Simulation summary

At the G0W0 from r2SCAN, before the exciton level, the gallium sulfide Ga2S3 (space group I-42d, #122) shows a computed fundamental gap from G0W0 without electron–hole interaction of 3.15 eV. According to r²SCAN, a (0001)-oriented surface of NdSb5O12 (space group R-3m, #166) (on: cation) has an adsorption energy of NH3 at a cation site of -0.72 eV. At the r²SCAN level, ordered MgTe0.5S0.5 (space group I-42d, #122) shows a ΔE_f of -1.32 eV per atom. According to r²SCAN, the scandium hafnium nitride Sc4Hf2N5 (space group C2/m, #12) has a net spin moment of 0.00 Bohr magnetons per atom. At the G0W0 from r2SCAN (with r2SCAN's spin-orbit coupling added) level, Al2Te3 (space group C2/m) shows a computed lowest direct energy gap at the G0W0 level including spin–orbit interaction of 2.45 eV and a computed energy of the minimum direct gap above E_g in G₀W₀ with SO coupling of 0.07 eV. At the HSE06 level, ordered SiSe0.25S1.75 (space group C2, #5) shows a computed E_g of 2.37 eV. At the r²SCAN level, MgMnAl2 (space group P4/nmm) shows a density of 3.43 g cm⁻³, an energy relative to the most stable decomposition products of 69 meV per atom, a cohesion energy of 3.16 eV per atom and a D(E_F) of 0.37 per eV per atom. At the r²SCAN level, the thorium uranium carbide Th3UC4 (space group Cmmm, #65) shows a ΔE_f of -0.36 eV per atom.